{"compound": "adsorbate-free W(110) against non-crystalline Si₃N₄ with 4.3 NH₂ and 4.3 NH per square nanometre", "system": "initial uptake of tris(tert-butoxy)(hydroxy)silane with no inhibitor, under 10 Pa of precursor", "method": "transition-state theory on rev-vdW-DF2//r²SCAN+rVV10 (no better than guessing on published processes)", "remark": "this method missed its lab check on sticking probabilities; first steps on ideal surfaces, not a film's selectivity; one patch of a glass that a learned potential made; the slab has a lower form; this approach missed its lab check on selectivity; uptake on Si3N4 may be too low", "log10 of the uptake rate ratio of W(110) to Si₃N₄ at 150 °C": 2.5}